Relaxed structures from a DFT study of the aqueous cleavage of the Si-O bond of SiF3-OSiH3 (a cluster model of SiO2) by water; no further explicit waters

They can include metastable forms and fragments. Learned potentials proposed many of the starting structures.

The reactants' complex (3 F, 5 H, 2 O and 2 Si atoms, singlet), relaxed in B3LYP-D4 in a continuum of water:
12
pbc="F F F"
F 0.417 -0.66 -3.055
Si 0.661 -0.427 -1.497
F 1.826 0.647 -1.442
F 1.203 -1.822 -0.975
O -0.705 0.04 -0.856
Si -1.622 0.493 0.459
O 1.356 -0.108 1.261
H -1.661 -0.612 1.439
H -2.977 0.753 -0.073
H -1.063 1.724 1.053
H 1.124 -0.757 1.943
H 1.44 0.729 1.743

The products' complex (3 F, 5 H, 2 O and 2 Si atoms, singlet), relaxed in B3LYP-D4 in a continuum of water:
12
pbc="F F F"
F -0.627 -1.931 -1.694
Si 0.832 -1.302 -1.66
F 1.78 -2.292 -2.457
F 0.741 0.033 -2.52
O 0.128 0.391 1.53
Si -1.155 1.388 1.121
O 1.407 -1.09 -0.2
H -0.801 2.807 1.353
H -1.362 1.12 -0.319
H -2.358 1.032 1.908
H 0.948 -0.533 0.499
H 0.468 0.377 2.439

An intermediate (3 F, 5 H, 2 O and 2 Si atoms, singlet), relaxed in B3LYP-D4 in a continuum of water:
12
pbc="F F F"
F -2.119 -0.395 1.033
Si -0.518 -0.303 0.89
F -0.397 1.078 1.787
F 0.314 -1.207 1.935
O 0.21 0.243 -0.448
Si 0.939 1.612 -1.036
O -0.761 -1.977 -0.162
H -0.05 2.713 -1.106
H 1.434 1.283 -2.39
H 2.067 1.998 -0.158
H -1.146 -2.75 0.288
H 0.028 -2.296 -0.635

An intermediate (3 F, 5 H, 2 O and 2 Si atoms, singlet), relaxed in B3LYP-D4 in a continuum of water:
12
pbc="F F F"
F 0.582 -1.379 1.807
Si -0.455 -0.232 1.345
F -0.823 0.244 2.882
F -1.929 -0.813 1.035
O -0.016 -0.776 -0.486
Si 0.573 0.21 -1.766
O 0.046 1.222 0.791
H -0.424 1.254 -2.059
H 1.883 0.76 -1.381
H 0.7 -0.74 -2.891
H -0.167 -1.717 -0.688
H 0.03 1.967 1.411
